First-principles data

Zn substituting for Ge in Zr3PdAl3Ge2 (space group P31m) (1 in 6) was studied in TM, where its density of states within about 0.4 eV of the Fermi energy equals 0.630 states/eV per atom.
Within r²SCAN, a thin film exposing the (111) face of MoO2 (molybdenum oxide) (roughly 8 Å in thickness, outermost O sites occupied by S) (remark: doubtful: the cell isn't fully relaxed) is found to have an E_vac − E_VBM of 5.49 eV.
Within r²SCAN, orthorhombic IrB2 (iridium boride) (space group Pmmn) is found to have a formation energy from the elements of -0.11 eV/atom.
Within r²SCAN, Ge-site As in tetragonal Hf2Ge (hafnium germanide) (space group I4/mcm) (1-in-8 replacement) is found to have a density of states within about 0.4 eV of the Fermi energy of 0.373 states/eV per atom.
A neutral Ga vacancy in rhombohedral intermetallic MnRuFeGa (space group R3m) (supercell size: 32 atoms, reference: pure elements) was studied in BEEF-vdW (remark: doubtful: it includes the strain energy of another functional's geometry), where its defect formation enthalpy ΔHf equals 2.83 eV.
Se-site Si in wurtzite MgSe (1-in-36 replacement) was studied in LDA (remark: doubtful: it includes the strain energy of another functional's geometry), where its substitutional energy equals 5.42 eV.
Within r²SCAN+rVV10, an ultrathin sheet of monoclinic CrGaSe3 (chromium gallium selenide) (space group P2_1/m) (2 monolayers) is found to have a mh* (harmonic average over directions) of 0.520 m0 and a maximum site-projected spin moment of 3.046 μ_B.
The (010) surface of AgCdInS3 (space group Cm) (4.1 Å film) was studied in r²SCAN+D3(BJ)+SOC (remark: doubtful: it includes the strain energy of another functional's geometry), where its surface energy σ equals 0.47 J m-2.
Within WC, TaNbNi2Si2 (space group Pmn21) is found to have a calculated band gap of 0.00 eV.
Within HISS+SOC, a (10-10) slab of hexagonal TaAgS2 (tantalum silver sulfide) (space group P6_3/mmc) (11.4-Å-thick slab) (remark: doubtful: it includes the strain energy of another functional's geometry) is found to have a surface energy σ of 1.14 J m-2.
A neutral Ti antisite on the Mo site in orthorhombic WTiMo2S8 (tungsten titanium molybdenum sulfide) (space group Imm2) (supercell size: 24 atoms, reference: pure elements) was studied in rVV10, where its defect formation enthalpy ΔHf equals -0.37 eV.
A (010) slab of monoclinic Pb4SnS3Se2 (space group Cm) (8.4-Å-thick slab) was studied in HSE06, where its conduction band minimum below the vacuum level equals 3.12 eV.
orthorhombic intermetallic AgScCdAl (space group Pmmm) was studied in PBEsol, where its density of states within about 0.4 eV of the Fermi energy equals 0.669 states/eV per atom.
Within N12, a neutral Sn vacancy (site 4 of 4) in SiSn (space group P3m1) (32-atom cell, Sn-rich) (remark: doubtful: it includes the strain energy of another functional's geometry) is found to have a defect formation enthalpy ΔHf of 3.31 eV.
Within optPBE-vdW, a neutral H self-interstitial in monoclinic CsH4AlO2F4 (space group C2/c) (24-atom host supercell) is found to have a net spin magnetisation per cell of 1 μ_B.
Within r²SCAN, a (100) slab of tetragonal BaPdAlSi2 (barium palladium aluminum silicide) (space group I-4m2) (4.3-Å-thick slab) is found to have a mean distance to the closest neighbouring atom of 2.621 angstrom, a film thickness (nucleus to nucleus) of 2.963 angstrom and a shortest interatomic contact of 2.390 angstrom.
monoclinic CaCoF5 (calcium cobalt fluoride) (space group C2/c) was studied in r²SCAN (remark: not the ground state), where its a equals 8.966 angstrom, its b-axis lattice constant equals 6.479 angstrom and its unit-cell edge length c equals 7.567 angstrom.
Within r²SCAN, triclinic Li2AlGaTe2Se2 (space group P1) is found to have a mean atomic volume of 26.4 Å³/atom.
trigonal intermetallic PdSn6Bi2 (space group P31m) was studied in OFR2, where its density of states within about 0.4 eV of the Fermi energy equals 0.451 states/eV per atom.
rhombohedral ordered Hg0.5Zn0.5S (space group R3m) was studied in PBEsol, where its mean atomic volume equals 22.2 Å³/atom.
triclinic MgMnIn4Se5S3 (space group P1) was studied in r²SCAN, where its density of states within about 0.4 eV of the Fermi energy equals 0.080 states/eV per atom, its spin polarisation near the Fermi level equals 91.72 % and its maximum site-projected spin moment equals 4.364 μ_B.
Within r²SCAN+SOC, a (100) slab of orthorhombic intermetallic SrMg4Ga2 (space group Cmmm) (9.0-Å-thick slab) (remark: doubtful) is found to have a density of states within about 0.2 eV of the Fermi energy of 0.443 states/eV per atom.
An ultrathin sheet of monoclinic Zr2SSeTe2 (space group Pm) (2 monolayers) was studied in r²SCAN+D3(BJ), where its density of states within about 0.2 eV of the Fermi energy equals 0.113 states/eV per atom.
Within PBEsol, Ga substituting for Si in PuRh2Si2 (space group I4/mmm) (1 in 10) (remark: not the ground state) is found to have a density of states within about 0.4 eV of the Fermi energy of 1.571 states/eV per atom, a spin polarisation near the Fermi level of 71.77 %, a net spin magnetisation per cell of 26.81 μ_B and a maximum site-projected spin moment of 4.869 μ_B.